monoclinic TiPd (P21/m, No. 11), (010) slab, 9.0-Å-thick slab; MS-PBEl; E_vac − E_F 4.1 eV
hexagonal LaIrZn (P-6m2, No. 187), (11-20) slab, 4.3-Å-thick slab; DFT-PBEsol; E_vac − E_F 3.0 eV
orthorhombic Mg3IrCu (Cmcm, No. 63), (001) slab, 8.9-Å-thick slab; r2SCAN+SOC; E_vac − E_F 3.9 eV
In3Se4, neutral point defect V(In) (6-fold site) in a sheet, 28-atom host supercell; DFT-r2SCAN (remark: doubtful); E_vac − E_F 5.7 eV
tetragonal RhPt5Pd4 (P4/mmm, No. 123), (110) slab, 7.8-Å-thick slab; r2SCAN+SOC; E_vac − E_F 5.3 eV
PtPd3Ag2, (001) film, about 8 Å thick (on the ordered crystal's own axes), with Cd for the outermost Ag; DFT-PBEsol; E_vac − E_F 4.5 eV
tetragonal Rh3In (I4/mmm, No. 139), (100) slab, 3.9-Å-thick slab; DFT-HSE06; E_vac − E_F 4.6 eV
Hf2Si, (100) film, about 10 Å thick, with Nb for the outermost Hf; WC; E_vac − E_F 3.7 eV